PBEsol predicts that MoP2 (Fd-3m) has a ΔHf of 0.64 eV per atom.

PBEsol predicts that orthorhombic As2 Mn1 Ru1 Sr1 (#22) (remark: not the ground state) has a ΔHf of -0.59 eV per atom.

PBEsol predicts that Al3As2N (Cmc21) has a ΔHf of -0.67 eV per atom.

HSE06 predicts that orthorhombic Ge5 Pb3 (#38) has a ΔHf of 0.25 eV per atom.

PBEsol predicts that rhombohedral Li2 Rb1 Sb1 (#166) has a ΔHf of -0.57 eV per atom.

optB88-vdW gives rhombohedral C2 Cd1 N4 Sr1 (#166) (periodic 2/2 multilayer) (remark: doubtful: it includes the strain energy of another functional's geometry) a ΔHf of -0.56 eV per atom.

LDA gives monoclinic cadmium metastannate (#11) a ΔHf of -1.50 eV per atom.

r²SCAN predicts that monoclinic Ca1 Se2 Sn1 Sr2 Te2 (#10) has a ΔHf of -1.64 eV per atom.

PET-MAD-S 1.6 (machine-learned potential) gives trigonal Mg1 Y2 Zn6 (#164) a ΔHf of -0.33 eV per atom.

r2SCAN+D3(BJ) gives rhombohedral cadmium hafnate (#148) a ΔHf of -2.78 eV per atom.

rVV10 predicts that rhombohedral Ac1 Br1 Mg1 Sn1 (#166) has a ΔHf of -1.09 eV per atom.

revTPSS gives tetragonal Mo1 Nb2 Pd1 (#123) a ΔHf of -0.15 eV per atom.

RPA@r2SCAN predicts that Ta2MoRh (P4/mmm) has a ΔHf of -0.34 eV per atom.

r²SCAN predicts that tetragonal K1 Na4 Rb3 S4 (#107) has a ΔHf of -1.29 eV per atom.

r2SCAN+D3(BJ) predicts that rhombohedral Co3 O8 Rh1 (#166) (remark: doubtful) has a ΔHf of -0.91 eV per atom.

PBEsol predicts that CdHg4Se3Te2 (Cm) has a ΔHf of -0.23 eV per atom.

PBEsol gives monoclinic Cu4 K2 Na2 Se1 Te3 (#8) a ΔHf of -0.52 eV per atom.

HSE06 predicts that tetragonal Cu2 Nb1 Pt1 (#123) has a ΔHf of -0.02 eV per atom.

PBEsol gives Cs4KCuO2Te (P4/mmm) a ΔHf of -1.06 eV per atom.

PBEsol predicts that VRh2Pt (Ama2) has a ΔHf of -0.45 eV per atom.

optB88-vdW predicts that orthorhombic Fe1 O3 Ti1 (#38) (remark: doubtful: it includes the strain energy of another functional's geometry) has a ΔHf of -2.22 eV per atom. When Fe1 O3 Ti1 (ilmenite, R-3) is measured, the formation enthalpy is -1236.6 kJ/mol (298 K).

LDA predicts that trigonal ordered ReS0.5Se1.5 (#164) (remark: doubtful: it includes the strain energy of another functional's geometry) has a ΔHf of -0.15 eV per atom.

PET-MAD-S 1.6 (machine-learned potential) gives tetragonal ordered Sn0.25Ge0.75Te2 (#81) (remark: doubtful: it relaxed to a cell whose proportions differ from the given one's by over 8%) a ΔHf of -0.07 eV per atom.

PBEsol predicts that monoclinic Hg1 K2 O4 Pb1 (#10) has a ΔHf of -1.06 eV per atom.